Calculated properties

β-Ga₂O₃, Cu at the Ga position, charge 0, spin 1, on the Ga site with 6 O at a mean 2.00 Å, about Cs symmetry, nucleus: Ga with 6 O at 1.94 to 2.08 Å, 3.07 Å from the atom with the most spin, mean of 2 alike by DD-PBE0 on HSE06 geometries => ⁶⁹Ga quadrupolar coupling constant CQ 10.9 MHz, net spin within the atom's Voronoi cell -0.002 electrons
GaN, Ga-site vacancy, charge 0, spin 3/2, about C3v symmetry, nucleus: Ga with 4 N at 1.92 to 1.95 Å, 1.92 Å from the atom with the most spin, mean of 3 alike by HSE06 => ⁶⁹Ga quadrupolar coupling constant CQ -6.99 MHz, electric field gradient asymmetry parameter 0.57, net spin within the atom's Voronoi cell -0.003 electrons, spin-up minus spin-down s occupation in the atom's PAW sphere -0.005 electrons, PAW-sphere p spin population of the atom -0.008 electrons, d-orbital spin population in the atom's PAW sphere 0.009 electrons